- rhombohedral Ag3NO3Se (R3c), Ca(Ag), substituted fraction x = 1/12: DFT-r2SCAN ⟨d_NN⟩ (dopant site, 2-fold coordination) 2.331 Å, change in average atomic volume 0.982 %
- trigonal NaSrLaBr6 (P3), Br(i)^0, 27-atom supercell: DFT-r2SCAN calculated largest energy gap near the Fermi level 1.919 eV, calculated occupied-unoccupied gap 0.909 eV
- orthorhombic Zr6N2O (Pnnm): DFT-PBEsol lowest ω_opt(Γ) (< 0 if imaginary) 68.39 1/cm
- TaVRuAl (F-43m), (110) surface, 6.6 Å film: DFT-r2SCAN surface energy σ 2.6 J/m^2
- tetragonal CaLaAg4Si4 (P4/mmm), As(Si) (site 1 of 2), substituted fraction x = 1/16: r2SCAN+SOC near-Fermi-level density of states (DOS, window half-width ≈ 0.4 eV) 0.259 states/eV per atom
- rutile SnO2, Ge(O), with 25% germanium: DFT-r2SCAN lattice parameter a 5.962 Å, cell length c 3.077 Å, ⟨d_NN⟩ (dopant site, 3-fold coordination) 2.565 Å, change in average atomic volume 42.42 %
- (10-10)-oriented trigonal HfZr2C3 surface (P-3m1), slab thickness = 8.5 Å: TM near-Fermi-level density of states (DOS, window half-width ≈ 0.2 eV) 0.579 states/eV per atom
- cubic LiScPdSn (F-43m): PET-OMAD-S (machine-learned potential) (remark: without LO-TO splitting) highest-frequency Γ mode without LO–TO splitting 362 1/cm
- hexagonal TbH3O3: DFT-r2SCAN maximum local spin moment 5.931 μ_B
- trigonal Cd2HgZn3S6 (P3m1), As(S) (next to 1 Hg and 3 Zn), substituted fraction x = 1/18: DFT-HSE06 calculated occupied-unoccupied gap 0.000 eV
- hexagonal TiFe6Sn6 (P6/mmm): DFT-PBEsol (remark: not the ground state) near-Fermi-level density of states (DOS, window half-width ≈ 0.4 eV) 0.861 states/eV per atom, electron spin polarization in an energy window around E_F -22.63 %, maximum local spin moment 2.147 μ_B
- RbCaSb, thin (100)-oriented layer, thickness ≈ 11 Å, Ba substituted for the outermost Ca: vdW-DF3-opt2 valence band maximum below the vacuum level 2.8 eV
- tetragonal Ru6CoCuAl8 (P4/mmm): DFT-r2SCAN lattice parameter a 4.184 Å, cell length c 11.89 Å
- orthorhombic Rb2PdF2Cl2 (Pmm2), V(Cl)^0, 28-atom supercell: DD-r2SCANH calculated occupied-unoccupied gap 5.128 eV, total spin moment m_s of the cell 1 μ_B, maximum local spin moment 0.748 μ_B
- trigonal GaAlP2 (P3m1), Pb(Al) (site 3 of 4), substituted fraction x = 1/16: DFT-r2SCAN lattice parameter a 3.871 Å, cell length c 25.50 Å, ⟨d_NN⟩ (dopant site, 4-fold coordination) 2.631 Å, change in average atomic volume 1.284 %
- Hf2Pt9Pd (P4/mmm), neutral Pd-on-Hf antisite, 24-atom cell, from the pure elements: DFT-r2SCAN (remark: doubtful) formation energy E_f 4.7 eV